First-principles data

r2SCAN meta-GGA predicts that IrRhSi2 in P2_1/m, #11 (-0.5% biaxial strain in the (010) plane) has a maximum first-shell bond length around iridium of 3.182 Å and a relative change in the (010) interplanar spacing of 0.771 %.